Computed values

Within r2SCAN, an added boron atom in amorphous Ti35Si22N43 (mean over cells, without zero-point energy) (remark: not checked against measurements; a most stable site has a host atom moved to another place, and a lower one may have been missed; an unconverged hop may be higher; for H in metallic glasses such barriers are mostly above the measured ones; a learned potential made the glass) is found to have a diffusion activation energy of 2.34 eV.

Within r2SCAN, an added chlorine atom in amorphous Ta50C25N25 (mean over cells, without zero-point energy) (remark: not checked against measurements; a site's energy may be too low, if the glass itself settled; a most stable site has a host atom moved to another place, and a lower one may have been missed; the glass itself settled at a site, which makes this unsure; for H in metallic glasses such barriers are mostly above the measured ones; a learned potential made the glass) is found to have a diffusion activation energy of 4.55 eV.

an added helium atom in amorphous Ti35Si22N43 (mean over cells, without zero-point energy) was studied in RPBE on rescaled r2SCAN geometries (remark: not checked against measurements; the glass itself settled at a site, which makes this unsure; a most stable site has a host atom moved to another place, and a lower one may have been missed; a lowest site has an imaginary mode, so a lower one may exist; for H in metallic glasses such barriers are mostly above the measured ones; a learned potential made the glass), where its diffusion activation energy equals 2.25 eV.

Within r2SCAN, an extra N atom in amorphous Mo2C (mean over cells, without zero-point energy) (remark: not checked against measurements; a saddle's energy may be too low, if the glass itself settled; a most stable site has a host atom moved to another place, and a lower one may have been missed; a cell of the glass isn't fully settled; the settled glass's own saddles weren't calculated, which makes the barrier unsure; for H in metallic glasses such barriers are mostly above the measured ones; a learned potential made the glass) is found to have a diffusion activation energy of 2.44 eV.

an added oxygen atom in amorphous Ti42C17N41 (in one cell, at the highest saddle of the easiest endless path, with nearby atoms Ti 1.85, Ti 2.02, Ti 2.12 Å away, without zero-point energy) was studied in PBEsol on rescaled r2SCAN geometries (remark: not checked against measurements; a most stable site has a host atom moved to another place, and a lower one may have been missed; an unconverged hop may be higher; for H in metallic glasses such barriers are mostly above the measured ones; a learned potential made the glass), where its diffusion activation energy equals 3.99 eV.

Within PBEsol on rescaled r2SCAN geometries, an added nitrogen atom in amorphous Ti35Si22N43 (in one cell, at the highest saddle of the easiest endless path, with nearby atoms Si 1.71, Ti 1.92, Ti 2.15 Å away, without zero-point energy) (remark: not checked against measurements; a most stable site has a host atom moved to another place, and a lower one may have been missed; exchange with the host's own atoms wasn't searched, and may be easier; for H in metallic glasses such barriers are mostly above the measured ones; a learned potential made the glass) is found to have a diffusion activation energy of 2.95 eV.

an added sulfur atom in amorphous Ti35Si22N43 (in one cell, at the highest saddle of the easiest endless path, with nearby atoms Ti 2.29, Ti 2.30, Si 2.39, Ti 2.46, Si 2.59 Å away, without zero-point energy) was studied in PBEsol on rescaled r2SCAN geometries (remark: not checked against measurements; a site's energy may be too low, if the glass itself settled; for H in metallic glasses such barriers are mostly above the measured ones; a learned potential made the glass), where its diffusion activation energy equals 3.75 eV.

an extra F atom in amorphous Ru70Ta30 (in one cell, at the highest saddle of the easiest endless path, with nearby atoms Ru 2.10, Ru 2.19, Ru 2.40, Ta 2.45, Ta 2.46, Ru 2.54 Å away, without zero-point energy) was studied in RPBE on rescaled r2SCAN geometries (remark: not checked against measurements; a most stable site has a host atom moved to another place, and a lower one may have been missed; for H in metallic glasses such barriers are mostly above the measured ones; a learned potential made the glass), where its diffusion activation energy equals 1.98 eV.

Within RPBE on rescaled r2SCAN geometries, an added boron atom in amorphous Ta4N5 (mean over cells, without zero-point energy) (remark: not checked against measurements; a most stable site has a host atom moved to another place, and a lower one may have been missed; the chain of hops may not join up in DFT; for H in metallic glasses such barriers are mostly above the measured ones; a learned potential made the glass) is found to have a diffusion activation energy of 2.78 eV.

an added chlorine atom in amorphous Mo2C (in one cell, at the highest saddle of the easiest endless path, with nearby atoms Mo 2.22, Mo 2.29, Mo 2.29, Mo 2.48, Mo 2.62 Å away, without zero-point energy) was studied in PBEsol on rescaled r2SCAN geometries (remark: not checked against measurements; a site's energy may be too low, if the glass itself settled; a most stable site has a host atom moved to another place, and a lower one may have been missed; an unconverged hop may be higher; for H in metallic glasses such barriers are mostly above the measured ones; a learned potential made the glass), where its diffusion activation energy equals 4.41 eV.

an extra O atom in amorphous Ti47N33O20 (in one cell, at the highest saddle of the easiest endless path, with nearby atoms Ti 1.93, Ti 2.00, Ti 2.08, Ti 2.15 Å away, without zero-point energy) was studied in PBEsol on rescaled r2SCAN geometries (remark: not checked against measurements; the glass itself settled at a site, which makes this unsure; a most stable site has a host atom moved to another place, and a lower one may have been missed; an unconverged hop may be higher; exchange with the host's own atoms wasn't searched, and may be easier; for H in metallic glasses such barriers are mostly above the measured ones; a learned potential made the glass), where its diffusion activation energy equals 3.18 eV.

an added helium atom in amorphous WSi2 (in one cell, at the highest saddle of the easiest endless path, with nearby atoms W 2.05, Si 2.21, Si 2.36 Å away, without zero-point energy) was studied in PBEsol on rescaled r2SCAN geometries (remark: not checked against measurements; a most stable site has a host atom moved to another place, and a lower one may have been missed; for H in metallic glasses such barriers are mostly above the measured ones; a learned potential made the glass), where its diffusion activation energy equals 2.48 eV.

an added carbon atom in amorphous Ta50N32O18 (in one cell, at the highest saddle of the easiest endless path, with nearby atoms N 1.46, Ta 2.15, Ta 2.17, Ta 2.26, Ta 2.27, Ta 2.60 Å away, without zero-point energy) was studied in RPBE on rescaled r2SCAN geometries (remark: not checked against measurements; a most stable site has a host atom moved to another place, and a lower one may have been missed; for H in metallic glasses such barriers are mostly above the measured ones; a learned potential made the glass), where its diffusion activation energy equals 3.70 eV.

Within RPBE on rescaled r2SCAN geometries, an extra Br atom in amorphous Ta2N (mean over cells, without zero-point energy) (remark: not checked against measurements; a cell of the glass isn't fully settled; the settled glass's own saddles weren't calculated, which makes the barrier unsure; a most stable site has a host atom moved to another place, and a lower one may have been missed; an unconverged hop may be higher; a site's energy may be too low, if the glass itself settled; for H in metallic glasses such barriers are mostly above the measured ones; a learned potential made the glass) is found to have a diffusion activation energy of 3.91 eV.